Computed values

According to r2SCAN+rVV10, a single silicon atom on the (111) face of gold has a distance to the nearest Au atom (at its lowest site) of 2.38 Å, a height above the clean surface's outermost atom (at its lowest site) of 1.62 Å, a Bader charge (at its lowest site) of 1.00 e, a magnitude of its Hirshfeld spin moment (at its lowest site) of 0.00 μB and an energy in the hcp hollow less that in the fcc hollow of 0.113 eV.